[HSE06-D3(BJ)//r2SCAN+rVV10] Ge(110), with one H on each top Ge atom, etch step (*Ge)(*GeH)GeBr2 + HBr(g) → (*Ge)GeBr3 + *GeH2 (HBr breaking the Ge-Ge chain bond; once the site has reacted with 1 HBr), 1.36 nm² cell (remark: not checked against measurements): reactant adsorption energy (negative if bound) = -0.29 eV
[PBEsol on r2SCAN geometries] nickel interstitial in amorphous GeO₂, q = 0 e, averaged over the simulation cells (remark: not checked against measurements; a learned potential made the glass; charge or spin leaves the guest in some cells; an electronic state is unsure): migration barrier over 10 Å from the lowest-energy site = 1.78 eV
[PBEsol ΔSCF on r2SCAN+rVV10 geometries] InGaZnO₄ (amorphous, 6.9 surface OH per nm²), surface Ga atom (bonded to 4 O, and to N of the adsorbate; 1.0 Å below the adsorbate-free surface's top heavy atom) beside the adsorbed product of the step O-Hf(NMe2)3* + H2O → O-Hf(NMe2)2(OH)* + HNMe2 (earlier: Hf(NMe2)4 binds at O-H and loses NMe2 as HNMe2), adsorption density 0.86 nm⁻² (remark: its lab check passed, but had no case like this; one small patch, and a learned potential made the glass; the surface is metastable, as it has a lower form; the product may have lower forms): Ga 2p3/2 relative binding energy (substrate line set to zero) = 0.11 eV
[ωB97X-D3(BJ)] encounter complex in the gas-phase protolytic reaction of Al(OH)₂Cl with H₂O yielding Al(OH)₃ and HCl, spin singlet: d(H–Cl) for the bond formed by the reaction = 2.82 Å, Mayer bond order of the H–Cl bond formed in the reaction = 0.00
[r2SCAN+rVV10] β-Si₃N₄(0001) with 6.0 NH₂/nm² and 6.0 NH/nm², band of the Si-N stretch of NH2 bonded to Si (mixed with the rock of NH2 bonded to Si; one mode per cell) at the reacting site after the step N-MoCl4* + NH3 → N-MoCl3(NH2)* + HCl (earlier: MoCl5 binds at N-H and loses Cl as HCl; one surface proton had also moved), simulation cell of 1.5 nm² (remark: not checked against measurements; the product may have lower forms): IR intensity per cell with the field normal to the surface = 5.1 km/mol
[r²SCAN] molybdenum monophosphide (space group P6̄m2), freestanding 1.13-nm-thick (112̄0)-oriented thin film, 7 atomic layers thick, top surface covered by an ordered fluorine overlayer at 5.6 atoms nm⁻², T = 300 K, current ∥ [11̄00] (remark: not checked against measurements; magnetic here, unlike the bulk, perhaps spuriously; functionals differ widely on its moments): ballistic-limit G/W (chemical potential shift Δμ = -0.2 eV) = 3.94 G₀/nm, ballistic-limit G/W (chemical potential shift Δμ = -0.1 eV) = 3.52 G₀/nm, ballistic-limit G/W (chemical potential shift Δμ = +0.1 eV) = 3.09 G₀/nm, ballistic-limit G/W (chemical potential shift Δμ = +0.2 eV) = 3.14 G₀/nm
[HSE06-D3(BJ)//r2SCAN+rVV10] clean Si(111)-2×2 with adatoms, reaction PH2C(CH3)3(g) → PH2* + C(CH3)3* (dissociative adsorption; PH2 goes to the Si rest atom and C(CH3)3 to the Si adatom) at an adatom and the nearest rest atom (bare Si and bare Si), 1.54 nm² cell (remark: not checked against measurements; the surface has already gained unpaired spins): adsorption energy before reaction (negative if bound) = -1.50 eV
[ωB97M-V//r2SCAN+rVV10] Si2Cl6 adsorbed on GaN(0001), with NH2 on three in four of the top Ga atoms and NH3 on the rest, coverage 0.95 per nm², reacted: split into Si2NH2Cl5 (with NH2 from the surface, unbound) and Cl (on Ga), 1 Si-Cl bond opened (remark: not checked against measurements; the slab has an unscreened polarization field; other products may be lower): reactive adsorption energy relative to the gas-phase molecule (negative = exothermic) = -1.69 eV
[HSE06] H interstitial close to the Ge(001)/HfO₂ interface, 0.4 Å into the Ge from interface 2, the lower (001) face of Ge against HfO2, bonded to 1 O at charge +1, bonded to 1 O at charge -1 (remark: one site in one model; its rebonding leaves an atom further out short of a bond): spin-only total magnetic moment of the supercell, charge state 0 = 1 μ_B, H–Ge bond length, the shortest bond of the H atom, in charge state 0 = 1.569 Å, IAO charge of the H atom, charge state 0 = -0.03 e, peak single-atom spin from Hirshfeld population analysis, on Ge, in the 0 charge state = 0.38 μ_B
[HSE06 ΔSCF on r2SCAN geometries] corundum (aluminium oxide), lanthanum atom occupying an aluminum lattice site adjacent to a carbon atom occupying an aluminum lattice site (LaAl–CAl), charge +1, atom: O with 1 C at 1.29 Å, 1 Al at 2.02 Å and 1 La at 2.58 Å, 1.3 Å from the defect (remark: such values missed their lab check): O 1s XPS chemical shift relative to the defect-free host = 2.86 eV
[LAK on r2SCAN geometries] amorphous oxide with a metal composition of In:Ga:Zn = 1:1:2, Ga atom (neighbours O at 1.86, 1.90, 1.94, 2.05 and 2.07 Å; nearest metal Ga at 2.77 Å; 2.53 Å from the defect) at interstitial H (charge +1; as a hydroxyl; nearest metals Ga at 2.5 Å, In at 2.6 Å, In at 2.7 Å, Ga at 2.9 Å and Zn at 3.0 Å) (remark: such values missed their lab check; a learned potential made the glass): ⁷¹Ga QCC (C_Q) = 13.4 MHz, η (EFG) = 0.70
[r²SCAN] In-Zn-O in the amorphous phase (In:Zn at. ratio 1:1), O atom (bonded to 3 In and 2 Zn; to 3 In without the defect; 3.49 Å from the defect) at an O vacancy with one H 4.1 Å away (charge -1; as H on metal; the missing O was bonded to 2 In and 2 Zn; the metals nearest to the vacant site are Zn at 1.6 Å, In at 1.8 Å, In at 2.5 Å, In at 3.1 Å and Zn at 3.3 Å) (remark: not checked against measurements; a learned potential made the glass; metals trap two of the electrons, and in HSE06 such forms are almost never as stable as charge +1; without the cell's charged background, about 0.2 eV higher per unit of positive charge; with the core hole its sign may differ): initial-state O 1s binding energy relative to the average for oxygen in the defect-free film = -0.67 eV, initial-state O 1s core-level shift (CLS) from the same atom's binding energy in the pristine structure = -0.21 eV
[r²SCAN] initially clean TiN(100) surface with F added to a coverage of 1.4 × 10¹⁴ cm⁻², recoil ejection of TiF from the surface, surface-normal impulse toward the vacuum on all of TiF, linked to the slab by 5 Ti–N bonds, its Ti located 1.83 Å below the uppermost atom, 0.71 nm² cell at 0 K: average Ti-N bond length to the surface before the kick = 2.17 Å, Ti-F bond length within the group before the kick = 1.83 Å, net Bader charge on the group before the kick = 1.30 e, q_Bader of the kicked Ti (before the kick) = 1.99 e, mean Bader charge ⟨q_N⟩ of its bonding partners before the recoil = -1.71 e
[r²SCAN] amorphous oxide with a metal composition of In:Ga:Zn = 3:2:1, Ga atom (neighbours O at 1.85, 1.85, 1.86 and 1.89 Å; nearest metal Ga at 3.21 Å; 2.63 Å from the defect) at interstitial H (charge +1; as a hydroxyl; nearest metals Zn at 2.4 Å, In at 2.5 Å, Zn at 2.5 Å, Ga at 2.6 Å and Zn at 2.7 Å) (remark: such values missed their lab check; a learned potential made the glass): ⁷¹Ga QCC (C_Q) = 12.3 MHz, η (EFG) = 0.28
[rev-vdW-DF2] atomic oxygen incorporated interstitially just below the Al-terminated (100) facet of NiAl, oxygen overlayer of 4.5 atoms/nm² (3 per cell), most loosely bound atom at its most stable interstitial site 2.15–4.3 Å deep, others left adsorbed (remark: the layer reconstructs the surface, and other reconstructions may be lower; metastable, as a structure with a displaced host atom lies lower): max. host atom displacement (combined effect of all O in the cell) = 1.93 Å, lattice distortion energy of the host per cell, induced by all O atoms together = 2.34 eV
[r²SCAN] C on O's site with added H near the interface of amorphous HfO2 on amorphous InGa3Zn2O8, 1.9 Å into the amorphous InGa3Zn2O8 from interface 1 (remark: one site in one model; one charge is only metastable; the passivant doesn't stay bonded at the defect; includes a wider rearrangement of the stack; a lower state of another sort isn't counted; its depth differs with its charge; the same calculation in HSE06 missed its lab check): trap energy ET − EV for the +3/+2 transition, with respect to the a-InGa₃Zn₂O₈ valence band = 3.31 eV
[r²SCAN] In-Zn-O in the amorphous phase (In:Zn at. ratio 1:3), O atom (bonded to 1 In and 3 Zn; 3.54 Å from the defect) at an O vacancy with one H 2.1 Å away (charge -1; as H on metal; the missing O was bonded to 2 In and 2 Zn; the metals nearest to the vacant site are Zn at 1.7 Å, In at 2.0 Å, Zn at 2.3 Å, In at 2.6 Å and Zn at 2.6 Å) (remark: such values missed their lab check; a learned potential made the glass; it may ionize in a larger cell; metals trap two of the electrons, and in HSE06 such forms are almost never as stable as charge +1): NQCC C_Q for ¹⁷O = -1.68 MHz, η (EFG) = 0.35
[LAK on r2SCAN geometries] amorphous oxide with a metal composition of In:Ga:Zn = 1:4:1, O atom (bonded to 3 Ga; 2.57 Å from the defect) at an O vacancy holding two H (charge +2; as one H on metal and a hydroxyl; the missing O was bonded to 1 In, 1 Ga and 1 Zn; nearest metals Ga at 2.1 Å, Zn at 2.2 Å, In at 2.7 Å, Ga at 2.8 Å and Zn at 3.1 Å) (remark: such values missed their lab check; a learned potential made the glass): NQCC C_Q for ¹⁷O = 4.23 MHz
[HISS] B1 magnesia, nickel atom occupying a magnesium lattice site (NiMg), net spin moment: 0 μB for charge +2, 1 μB for charge +1 (remark: a lower electronic state was found; such values missed their lab check): lattice relaxation energy in charge state +2, starting from the relaxed structure of charge state +1 = 1.45 eV, Huang–Rhys S of the final charge state +2 after a vertical transition at the geometry of charge state +1 = 21, effective phonon energy ħΩ in charge state +2, along the +2/+1 configuration coordinate = 64 meV, lattice relaxation energy in charge state +1, starting from the relaxed structure of charge state +2 = 1.57 eV, Huang–Rhys S of the final charge state +1 after a vertical transition at the geometry of charge state +2 = 24, effective phonon energy ħΩ in charge state +1, along the +2/+1 configuration coordinate = 60 meV
[r2SCAN+rVV10] O₃ on α-cristobalite SiO₂(101) with 4.9 Si-H/nm², coverage 0.61 per nm², reacted: split into OH (with H from the surface, on Si) and O2H (with H from the surface, on Si), 1 O-O bond opened (remark: not checked against measurements; other products may be lower): reactive adsorption energy relative to the gas-phase molecule (negative = exothermic) = -7.85 eV
[rev-vdW-DF2] bond scission of adsorbed CH₃N(CH)CH₂ that gives CH₃N(CH)CH* and H* on platinum (111) (remark: not checked against measurements): reaction energy relative to isolated adsorbed species, without coadsorbate interactions = 0.00 eV
[HISS] monoclinic gallia, oxygen vacancy adjacent to an aluminum atom occupying a gallium lattice site (VO–AlGa), Ga site: 6-fold O coordination, mean distance 2.00 Å, O site: 4-fold Ga coordination, mean distance 2.01 Å, net moment 0 μB (q = +2) and 1 μB (q = +1), metastable geometry for q = +1 (remark: one charge is never the lowest (negative U); it has rearranged away from the named sites; the pair isn't bound at some charges): configuration-coordinate difference ΔQ between the q = +2 and q = +1 equilibrium geometries = 3.07 amu^½ Å, ΔR_max between charge states +2 and +1 = 0.19 Å
[DD-PBE0 on HSE06 geometries] m-hafnium dioxide, titanium atom occupying a hafnium lattice site adjacent to a fluorine atom occupying an oxygen lattice site (TiHf–FO), q = 0, S = 1/2, 3-fold coordinated O site with a mean Hf–O distance of 2.08 Å, approximate C1 symmetry: total spin population on the F atoms = 0.02 electrons, total spin population on the Hf atoms = 0.01 electrons, total spin population on the O atoms = 0.06 electrons, total spin population on the Ti atoms = 0.91 electrons
[r²SCAN] V- and N-doped o-ZrO₂ (Pca2₁), V on 3.12% of cation sites and N on 1.56% of anion sites, zero stress, one Zr₃₁VO₆₃N special quasirandom structure (SQS) (remark: not checked against measurements): a-axis lattice constant = 5.297 Å, unit-cell parameter b = 5.064 Å, c-axis length = 5.093 Å